The (110) surface of ZrPbO4 (space group I41md) (12.3 Å film) was studied in TASK, where its IP equals 7.89 eV.
Within HSE06, a (10-10) thin film of Li3YAs2 (about 11 Å thick, orientation given in the ordered crystal's axes, with sodium in place of the outermost lithium) is found to have an IP of 3.23 eV.